Computed values

1. MgCd2ZnO4 (P3m1), neutral missing Cd atom (site 2 of 4), cell size N_atoms = 48: r2SCAN+D3(BJ) (remark: doubtful: the moment doesn't fit the electron count, so bands are partly filled on this k-mesh) net spin moment of the cell 1.742 μB, largest spin moment on one atom 0.354 μB
2. orthorhombic palladium monosilicide, Pt-on-Pd substitution, 1 of 16 replaced: DFT-r2SCAN substitution energy -0.42 eV
3. Zr3NbC2N2 (P-6m2), neutral missing C atom, cell size N_atoms = 32: r2SCAN+D3(BJ) density of states within about 0.4 eV of the Fermi level 0.292 states/eV per atom
4. Ba2Ir2SnSi (P4mm): OFR2 density of states within about 0.4 eV of the Fermi level 0.578 states/eV per atom
5. Ra2TeH2 (I4/mmm), (1 0 1) surface, film 12.7 angstroms in thickness: DFT-PBEsol theoretical smallest direct gap 1.758 eV
6. PdCu4Zn5 (P4/mmm), (110) surface, 8.3 Å film: MACE-MPA-0 (machine-learned potential) (remark: doubtful: the cells may differ in a second way, such as a distortion that only some of them made, so their differences needn't come from the stated change) surface energy 1.01 J/m2
7. ScHfAg (Pnma), (0 0 1) surface, film 6.0 angstroms in thickness: DFT-r2SCAN density of states within about 0.2 eV of the Fermi level 1.904 states/eV per atom
8. Mg4Zn3O7 (R3), Ag-on-Zn substitution, 1 of 6 replaced: DD-PBE0 (remark: doubtful) theoretical widest gap near the Fermi level 2.367 eV